DFT results

compound; case; functional; remark; energy relative to AbA BcB stacking [meV per unit cell]; interlayer spacing between the facing atomic planes [Å]; electrostatic potential step (vacuum above minus below) [mV]
bilayer of H-WSTe (S-W-Te from the bottom) on H-WSTe (Te-W-S from the bottom) with its upper layer shifted 1/6 of the cell's long diagonal from AbA AbA stacking; sites lettered from the bottom, anions in capitals, AbA BcB is at 1/3; r2SCAN+rVV10; not checked against measurements; 52.67; 3.408; -12.7